Computed values

- Mn₂TiO₆ (space group P1): r2SCAN+rVV10 ρ 4.87 g/cm³, formation energy with respect to competing phases 65 meV per atom, E_coh 5.66 eV/atom
- Nb₂B₂H (space group Pmmn), no spin: r2SCAN heat of formation -0.64 eV/atom
- Cu₃Mg₄ZrO₁₂ (space group Im3̄): r2SCAN (remark: the magnetic order is undecided) magnetization M 0.15 μB/atom
- EuSiF₆ (space group P4₂/mcm): r2SCAN+rVV10 (remark: the magnetic order is undecided) maximum local magnetic moment 6.75 μB, volume magnetization μ0M 0.82 T, lowest energy among non-FM spin configurations, referenced to FM 0.0 meV per magnetic atom